Simulation summary

DFT-r2SCAN gives a (001) slab of TaHf4C4N (I4/m) a ΔE_ads of undissociated CH4 at the r²SCAN level of -0.13 eV.